Simulation summary

At the SevenNet-l3i5 (machine-learned potential) level, KCo2P2 in I4/mmm shows a lowest ω_opt(Γ) (< 0 if imaginary) of 88.63 cm-1.
At the GGA-PBEsol level, tetragonal RbAgSe in P4/nmm shows a lowest ω_opt(Γ) (< 0 if imaginary) of 32.63 cm-1.